DFT results

## atomic H on O-precovered Mo(321) (10.8 O/nm²), A = 1.11 nm²
rev-vdW-DF2 results
shortest H-Mo distance (adsorbate H, surface Mo): 1.84 Å